Calculated properties

When the reaction O-H* + CoCp(CO)2 → O-Co(CO)2* + CpH (CoCp(CO)2 = dicarbonyl(cyclopentadienyl)cobalt) on methylated amorphous SiO₂ as a model for SiOCH, with 2.8 Si–CH₃ nm⁻² and 1.4 OH nm⁻² (A = 1.45 nm² per cell) is calculated with r²SCAN+rVV10 (remark: this method missed its lab check on barriers; one patch of a glass that a learned potential made; the slab may have a lower form), the energy barrier with respect to the adsorbed state is 1.86 eV and the TS energy relative to separated reactants is 1.12 eV.
We ran HSE06-D3(BJ)//r²SCAN+rVV10 on the reaction Si2H6(g) → Si2H5* + H* (dissociative adsorption) at facing atoms of two dimer rows (bare Si and bare Si) on clean Si(001)-(2×1) (A = 2.36 nm² per surface cell) (remark: r2SCAN+rVV10 missed its lab check on barriers; a state with two lone dangling bonds may have a lower, spin-polarized form; the saddle may be that of another motion) and found that its activation energy with respect to the adsorbed reactant is -0.03 eV, its transition state energy with respect to the isolated reactants is -0.86 eV, its reverse activation energy is 1.59 eV and its max(Ej − Ei) over all states i and later states j of the reaction path is 0.00 eV.